Simulation summary

compound & space group & case & functional & remark & surface energy [J/m2] \\
\hline
Fe2Pt3(100) slab & #43 & film 4.6 angstroms in thickness & HSE & doubtful: it includes the strain energy of another functional's geometry & 1.56 \\
CaMgIn(100) slab & #129 & film 8.9 angstroms in thickness & HISS & doubtful: it includes the strain energy of another functional's geometry & 0.77 \\
Ta2NbAsP2(010) slab & #38 & film 14.9 angstroms in thickness & vdW-DF & doubtful: it includes the strain energy of another functional's geometry & 2.44 \\
Sc6As5Se & C2/m & (010) surface, 5.7 Å film & r2SCAN+rVV10+SOC & doubtful: it includes the strain energy of another functional's geometry & 1.81 \\
GaSn2Bi(110) slab & #122 & film 4.5 angstroms in thickness & WC & doubtful: it includes the strain energy of another functional's geometry & 0.44 \\
InAl3N4(11-20) slab & #160 & film 4.8 angstroms in thickness & HSEsol+SOC & doubtful: it includes the strain energy of another functional's geometry & 2.12 \\
Zr2Nb2Pd(101) slab & #139 & film 9.8 angstroms in thickness & MACE-MPA-0 (machine-learned potential) & - & 2.00 \\
Ti3CuZn2(110) slab & #123 & film 7.8 angstroms in thickness & PET-OMat-S (machine-learned potential) & - & 1.62 \\
LaZn2As2 & P-3m1 & (11-20) surface, 8.5 Å film & SevenNet-0 (machine-learned potential) & - & 0.57 \\
Sr6Pt2Au & P-31m & (11-20) surface, 7.4 Å film & PET-OMat-S (machine-learned potential) & - & 0.45 \\
AlSnS2(11-20) slab & #166 & film 3.5 angstroms in thickness & MACE-MPA-0 (machine-learned potential) & - & 0.20 \\
Fe3CoPtNi(110) slab & #99 & film 5.6 angstroms in thickness & PET-OMat-S (machine-learned potential) & - & 2.23 \\